La on Hf's site in a stack of monoclinic HfO<sub>2</sub>(010) between TiN(001) electrodes, 6-fold O-coordinated site in m-HfO<sub>2</sub>, 4.5 Å from the electrode's outermost plane at interface 1, 9.4×10¹³ cm⁻² | HSE (remark: one site in one model; the defect moves or rebonds away from this site) | charge state at the electrode's Fermi level: -1 e | number of Bader electrons that the electrode gains from the defect: -0.51 | length of the La atom's shortest bond, to O: 2.28 Å | Bader charge of the La atom: 2.26 e